Computed values

crystal  space group  case  method  remark  result
CrPdAg2  P4/mmm  -  DFT (r2SCAN)  -  lattice parameter along the a axis 3.958 Å; lattice parameter c 4.139 Å; D_calc 9.584 g/cc; average nearest-neighbor distance 2.798 Å; average bond length from Ag to its 12 closest atoms 2.842 Å
SrAl3Si  I4mm  neutral Sr vacancy, 45-atom cell  hybrid DFT (HSE06)  -  density of electronic states g(E) within roughly 0.4 eV on either side of the Fermi level 0.281 states/eV per atom
LaAgOSe  P4/nmm  (100) surface, 4.1 Å film  DFT (r2SCAN)  -  ionisation energy 4.65 eV
PdNiAu₆(100) surface  I4/mmm, No. 139  film thickness 10.1 Å  DFT (PBEsol)  doubtful  density of electronic states g(E) within roughly 0.2 eV on either side of the Fermi level 0.655 states/eV per atom
PuRh₃(111) surface  Pm3̄m, No. 221  film thickness 11.4 Å  HISS  -  density of electronic states g(E) within roughly 0.2 eV on either side of the Fermi level 1.011 states/eV per atom
Sc₆FeZn₅(001) surface  Immm, No. 71  film thickness 20.6 Å  hybrid DFT (HSE06)  -  theoretical Eg 0.00 eV
Sr₂Pd₄Sn₃As  P4̄m2, No. 115  -  optPBE-vdW  -  density of electronic states g(E) within roughly 0.4 eV on either side of the Fermi level 0.516 states/eV per atom
SrPd₄Si₄(100) surface  I4/m, No. 87  film thickness 8.3 Å  mBEEF  -  density of electronic states g(E) within roughly 0.2 eV on either side of the Fermi level 0.256 states/eV per atom
Mg₅Ni  P6̄2m, No. 189  Co atom occupying a Ni lattice site (Co_Ni), 1 of 6 replaced  LAK  -  density of electronic states g(E) within roughly 0.4 eV on either side of the Fermi level 0.433 states/eV per atom; spin polarisation of the electronic states near the Fermi level -8.16 %; maximum atom-resolved spin moment 2.018 Bohr magnetons
YScGe2  Pmc21  (010) surface, 16.7 Å film  HSE12  -  theoretical Eg 0.00 eV
Ca₃PdCu(010) surface  P2₁/m, No. 11  film thickness 4.2 Å  r2SCAN+SOC  doubtful: it includes the strain energy of another functional's geometry  γ_surf 0.65 J/m2
YScCSe  R3m  (11-20) surface, 3.6 Å film  PET-OMat-S (machine-learned potential)  -  γ_surf 0.98 J/m2
La5Ag4  C2/m  (010) surface, 8.0 Å film  HSE03  -  work function 2.88 eV
L21 Co₂MnGa  -  Zn atom occupying a Mn lattice site (Zn_Mn), 1 of 8 replaced  WC  -  density of electronic states g(E) within roughly 0.4 eV on either side of the Fermi level 0.796 states/eV per atom; spin polarisation of the electronic states near the Fermi level 38.25 %; maximum atom-resolved spin moment 2.707 Bohr magnetons
TaIrZn2  F-43m  -  PET-MAD-S 1.6+D3(BJ) (machine-learned potential)  -  volume per atom 14.6 A^3/atom
ThCu₂P₂(112̄0) surface  P3̄m1, No. 164  film thickness 4.0 Å  DFT (PBEsol)  -  γ_surf 1.12 J/m2
BaMnS2O8  P321  neutral Mn interstitial, 36-atom cell  DFT (r2SCAN)  -  theoretical largest eigenvalue gap in the neighborhood of the Fermi level 1.972 eV; theoretical electronic gap between occupied and empty levels 0.206 eV
Fe2Co2Pd4AsP3  Fmm2  -  BLYP  -  theoretical Eg 0.00 eV
Zr3Nb2N5  C2/m  neutral H interstitial, 30-atom cell, from the pure elements  hybrid DFT (HSE06)  doubtful: it includes the strain energy of another functional's geometry  E_form 1.31 eV
NbIr3  Pm-3m  Zn substituting for Ir, 1 in 24  DFT (r2SCAN)  -  density of electronic states g(E) within roughly 0.4 eV on either side of the Fermi level 0.395 states/eV per atom
hexagonal Be₃N₂(101̄0) surface  -  film thickness 9.8 Å  BLYP  -  electron affinity χ 1.94 eV
Pb₄SnSeTe₄  I4mm, No. 107  -  vdW-DF3-opt1  doubtful: it includes the strain energy of another functional's geometry  ΔEf -0.39 eV per atom
SnCd2HgSe4  I-4  -  WC  -  average electron effective mass 0.28 m_0
CaF2-type PtAl₂  -  -  DFT (r2SCAN)  -  density of electronic states g(E) within roughly 0.4 eV on either side of the Fermi level 0.373 states/eV per atom
Hf₃Nb₃TiC₇  Cm, No. 8  neutral Nb on the Hf site (Nb_Hf) (site 3 of 3), supercell size: 42 atoms, reference: pure elements  optB86b-vdW  doubtful: it includes the strain energy of another functional's geometry  E_form 0.95 eV
Zr₅TiN₆  P3̄m1, No. 164  neutral N monovacancy (V_N) (site 2 of 3), calculated in a cell of 36 atoms  r2SCAN-L  -  density of electronic states g(E) within roughly 0.4 eV on either side of the Fermi level 0.375 states/eV per atom
GdCu₂Ge₂(100) surface  I4/mmm, No. 139  film thickness 6.0 Å  r2SCAN+SOC  doubtful: it includes the strain energy of another functional's geometry  γ_surf 1.52 J/m2
SrAgCrTe3  P21/m  -  DFT (PBEsol)  -  Debye temperature from elastic constants 191.6 K
PtNi2B  Cmcm  -  PET-OMat-S (machine-learned potential)  -  ΔEf -0.25 eV per atom
SrGe₂I₆  C2/m, No. 12  -  hybrid DFT (HSE06)  -  theoretical smallest direct gap 3.090 eV
Ti8SnGeN4O2  Imm2  -  HSEsol  -  density of electronic states g(E) within roughly 0.4 eV on either side of the Fermi level 0.376 states/eV per atom; formation energy referenced to the P6̄m2 phases of Ti₄SnN₂O and Ti₄GeN₂O 4.109 meV atom⁻¹
ZrTiPd₂Cu₂Al₂  P4̄m2, No. 115  neutral Cu on the Pd site (Cu_Pd), supercell size: 32 atoms, reference: pure elements  optPBE-vdW  doubtful: it includes the strain energy of another functional's geometry  E_form 0.81 eV